Within r2SCAN+rVV10, an unsupported 6-cation-layer Hf$_{0.5}$Zr$_{0.5}$O$_2$ (101) slab cleaved from the tetragonal P42/nmc phase (indexed on a 3.6 × 3.6 × 5.2 Å cell, Hf and Zr in alternate planes, bare, doped with 1 La for Hf and 1 interstitial H per 45 Å² cell, dopants in the second cation layer) (remark: not checked against measurements; the doped film is only metastable) is found to have a dopant solution energy (H$_2$O and hexagonal La$_2$O$_3$ consumed, monoclinic HfO$_2$ formed) of -0.161 eV per La and a doping-induced change in the vacuum level difference (dopant-side surface minus opposite surface) of 0.02 eV. Within r2SCAN+rVV10, a free-standing (-111) film of 6 cation layers cut from monoclinic (P21/c) ZrO2 (bare, doped with 1 La for Zr and 1 interstitial H per 44 Å² cell, dopants in the outermost cation layer) (remark: not checked against measurements) is found to have a dopant solution energy (H$_2$O and hexagonal La$_2$O$_3$ consumed, monoclinic ZrO$_2$ formed) of -1.800 eV per La and a doping-induced change in the vacuum level difference (dopant-side surface minus opposite surface) of -1.18 eV. Within PBEsol on r2SCAN+rVV10 geometries, an M-phase (P21/c) HfO$_2$ ($\bar{1}$11) film with 6 layers of metal ions and vacuum on both sides (bare, defects per 44 Å²: 2 La on Hf and 1 V_O, dopant position: cation layer 1 (surface)) (remark: not checked against measurements) is found to have a solution energy (hexagonal La$_2$O$_3$ consumed, monoclinic HfO$_2$ formed) of -0.533 eV per La and a doping-induced change in the vacuum level difference (dopant-side surface minus opposite surface) of -1.61 eV.